| Formula | Space group | Case | Method | Remark | Result |
|---|---|---|---|---|---|
| Cd2Rb2S4Sr | C2/m, #12 | under biaxial strain of -1% in the (001) plane | PBEsol | - | static εr 10.3 |
| MgNiO2 | I41/amd | - | HSE06 | not the ground state | volume 9.2 A^3/atom |